DFT results

DFT-LDA predicts that MoW2NbS8 [P-6m2] (remark: doubtful: it includes the strain energy of another functional's geometry) has a ΔHf of -1.1 eV per atom.
PBEsol0 gives Pb2Cd4S3Se3 [P3m1] a calculated smallest direct gap of 2.693 eV.
DFT (PBEsol) predicts that Ni12Fe3Mn [P4/mmm] (ε_biax = +0.8% in the (001) plane) has a magnetic moment per atom of 1.2 μ_B/atom.
DFT-LDA gives Sn2C3Si3 [Pm] a mean density of states in a window of roughly ±0.2 eV centred on EF of 0.259 states/eV per atom.